Computed values

r²SCAN on a learned potential's paths gives V_Pd migration in vysotskite (palladium(II) sulfide) (ion charge: 2, path: the easiest) a migration energy of 1.74 eV.
r²SCAN with HSE06 band edges gives the point defect Mg_La in La₃YO₆ (Ia3̄) a (+2/+1) charge transition level above the VBM of 0.86 eV, a (+2/+1) charge transition level below the CBM of 3.66 eV, a (+1/0) charge transition level above the VBM of 0.99 eV, a (+1/0) charge transition level below the CBM of 3.53 eV, a (0/-1) charge transition level above the VBM of 1.09 eV and a (0/-1) charge transition level below the CBM of 3.44 eV.